Simulation summary

[HISS] diamond-cubic germanium (space group Fd-3m), Va_Ge–Li_i center, net spin 1 μB at charge -2 and 0 μB at charge -3 (remark: such values missed their lab check): energy of the effective phonon mode at charge -2, 1D configuration coordinate for the -2/-3 transition = 13 meV, reorganization energy in charge state -3, from the optimized geometry of charge state -2 = 0.29 eV, HR factor, q = -3, starting at the q = -2 geometry = 19, energy of the effective phonon mode at charge -3, 1D configuration coordinate for the -2/-3 transition = 15 meV